When C5FeO5 in No. 15 is calculated with rVV10 (remark: doubtful), the hole mass (harmonic mean over directions) is 5.864 m_e.
We ran GGA-PBEsol on Sn5Ge3O8 in I4mm (on the lattice of Pb5Ge3O8) and found that its hole mass (harmonic mean over directions) is 1.188 m_e and its median energy of the optical transitions is 4.351 eV.
When C6NH6Br3 in No. 11 is calculated with r2SCAN+D3(BJ) (remark: doubtful), the hole mass (harmonic mean over directions) is 1.982 m_e.
When S in No. 14 (+1% (010) biaxial strain) is calculated with rev-vdW-DF2 (remark: doubtful), the hole mass (harmonic mean over directions) is 1.503 m_e.
We ran rev-vdW-DF2 on C32H30O8S2 in P-1 (at 1 GPa) and found that its hole mass (harmonic mean over directions) is 5.475 m_e.
We ran GGA-PBEsol on Si2N2O in No. 36 (shear strain of +3.6% between the [100] and [010] directions) and found that its hole mass (harmonic mean over directions) is 2.347 m_e, its energy relative to the unstrained cell is 3.532 meV/atom and its shear stress is 2.615 GPa.
We ran LMBJ on CaN6 in No. 70 (-2.4% (100) biaxial strain) (remark: doubtful) and found that its hole mass (harmonic mean over directions) is 4.015 m_e.
We ran vdW-DF3-opt2 on MgCd2HgS4 in No. 121 ([100] axis strained uniaxially by -0.8%) and found that its hole mass (harmonic mean over directions) is 0.348 m_e, its energy relative to the unstrained cell is 0.124 meV/atom and its uniaxial stress, positive in tension is -0.195 GPa.
When A-La2O3 ([11-20] axis strained uniaxially by -2%) is calculated with LAK (remark: doubtful), the hole mass (harmonic mean over directions) is 1.591 m_e.
We ran r2SCAN+D3(BJ) on SnSiSSe3 in No. 11 (remark: doubtful) and found that its hole mass (harmonic mean over directions) is 0.454 m_e.
When TiSnPtS6 in No. 146 is calculated with r2SCAN+D3(BJ), the hole mass (harmonic mean over directions) is 0.996 m_e.
When Cs2NaFeBr6 in Fm-3m is calculated with mBEEF (remark: not the ground state; doubtful), the hole mass (harmonic mean over directions) is 1.522 m_e.
We ran GGA-PBEsol on PbCd3SeTe3 in No. 25 (+0.5% (001) biaxial strain) (remark: doubtful) and found that its hole mass (harmonic mean over directions) is 0.804 m_e.
When V4Co5Bi5 in No. 82 is calculated with r²SCAN, the hole mass (harmonic mean over directions) is 1.642 m_e.
When Be4FeSn in No. 216 is calculated with AM05, the hole mass (harmonic mean over directions) is 0.409 m_e, the shear modulus (Hill average) is 105.0 GPa, the Young's modulus (Hill average) is 257.3 GPa, the elastic constant C11 is 318.1 GPa and the elastic constant C12 is 75.07 GPa.
We ran GGA-PBEsol on Mg3Zn3Se5Te in P3m1 and found that its hole mass (harmonic mean over directions) is 0.297 m_e, its shear modulus (Hill average) is 19.14 GPa, its Young's modulus (Hill average) is 51.22 GPa, its elastic constant C11 is 84.62 GPa and its elastic constant C12 is 38.90 GPa.
We ran r²SCAN on Ga2Al3N5 in No. 44 (shear strain of +2.25% between the [001] and [100] directions) (remark: doubtful) and found that its hole mass (harmonic mean over directions) is 0.631 m_e.
When Sn3TeSe5 in No. 146 is calculated with r2SCAN-L, the hole mass (harmonic mean over directions) is 0.769 m_e.
When Ca2GeS3 in C2/c is calculated with GGA-PBEsol, the hole mass (harmonic mean over directions) is 0.615 m_e and the median energy of the optical transitions is 4.549 eV.
When CdMnTe2 in No. 8 (-1% (001) biaxial strain) is calculated with GGA-PBEsol (remark: doubtful), the hole mass (harmonic mean over directions) is 0.336 m_e.
We ran r2SCAN+D3(BJ) on MgGa2SnO6 in P-3m1 and found that its hole mass (harmonic mean over directions) is 1.292 m_e and its median energy of the optical transitions is 9.685 eV.
We ran GGA-PBEsol on Y6WS12 in No. 148 (-1.6% (0001) biaxial strain) and found that its hole mass (harmonic mean over directions) is 0.584 m_e, its energy relative to the unstrained cell is 5.252 meV/atom and its mean in-plane stress, positive in tension is -2.247 GPa.
We ran HISS on Zn2SeO in No. 115 (remark: doubtful) and found that its hole mass (harmonic mean over directions) is 0.575 m_e.
When MgPtF6 in P-31c is calculated with r²SCAN (remark: doubtful), the hole mass (harmonic mean over directions) is 4.640 m_e.
When C8H8N18O8 in No. 2 is calculated with rVV10, the hole mass (harmonic mean over directions) is 5.035 m_e.
We ran r2SCAN+SOC on Li2CuTaSe2S2 in Fmm2 and found that its hole mass (harmonic mean over directions) is 1.628 m_e.
We ran WC on Ca2CdO3 in P-3m1 (on the lattice of Ca2MgO3) and found that its hole mass (harmonic mean over directions) is 0.762 m_e.
When ScNi2TaO6 in No. 146 is calculated with r²SCAN (remark: doubtful), the hole mass (harmonic mean over directions) is 3.796 m_e.
When Cs2MnF4 in No. 139 is calculated with r2SCAN+rVV10 (remark: not the ground state), the hole mass (harmonic mean over directions) is 1.255 m_e and the largest spin moment on one atom is 4.400 μB.
When chalcopyrite CuBSe2 is calculated with SCAN, the hole mass (harmonic mean over directions) is 0.411 m_e.
We ran r²SCAN on Cd5ZnS5Se in No. 8 and found that its hole mass (harmonic mean over directions) is 0.418 m_e.
When γ-TaNO (shear strain of +2.25% between the [100] and [010] directions) is calculated with TASK (remark: doubtful), the hole mass (harmonic mean over directions) is 1.175 m_e.